GaN (gallium nitride), Ag substitutional on Ga / HSE06 hybrid DFT / d_min(Ag–N), q = -2 2.21 angstrom / Ag displacement from the ideal lattice site, charge state -2 0.12 angstrom